Li6 Mo1 N4 [#137] by HSE06 → computed bandgap energy 3.9 eV
F1 Li1 [#36] by HSE06 → computed bandgap energy 9.9 eV [measured: F1 Li1 (NaCl structure, Fm-3m): band gap 13.6 eV]
Cu1 La1 Pb1 S3 [#63] by an optimally tuned hybrid with spin-orbit coupling → computed bandgap energy 2.3 eV [measured: Cu1 La1 Pb1 S3 (orthorhombic): band gap 1.5 eV (single crystal, approximate value)]
C2 Cs1 O6 Sc1 [#166] by r2SCAN → computed bandgap energy 3.6 eV